{"compound": "clean Ge(100)-p(2×2) with buckled dimers", "system": "adsorbed product of the step ZrCp(NMe2)3 → Zr(C5H5)(NMe2)2* + NMe2*, coverage 0.78 per nm²", "method": "r2SCAN on r2SCAN+rVV10 geometries", "remark": "the product may have lower forms", "E_vac(with adsorbate) − E_vac(without adsorbate) [eV]": -1.28}
{"compound": "α-cristobalite SiO2 (101) with silanol number α_OH = 4.9 nm⁻² (single silanols)", "system": "adsorbed product of the step O-Sb(OEt)2* + H → O-Sb(OEt)(OCHMe)* + H2 (earlier: Sb(OEt)3 binds at O-H and loses OEt as EtOH), coverage 0.61 per nm²", "method": "r2SCAN on r2SCAN+rVV10 geometries", "remark": "the product may have lower forms", "E_vac(with adsorbate) − E_vac(without adsorbate) [eV]": -0.30}